DFT results

Formula; Case; Method; SiF center-of-mass kinetic energy along the surface normal at 119.8 fs [eV]
Si(111) with an on-top H monolayer (one per top Si) in which F replaces H at an areal density of 0.9 nm⁻²; recoil ejection of SiF from the surface, kick along the outward normal to the group SiF as a whole, which has 3 Si-Si bonds to the surface and whose Si lies 1.63 Å below the highest atom, 1.15 nm² cell at 0 K, one trajectory after a recoil of 8.119 eV; r2SCAN molecular dynamics; 0.69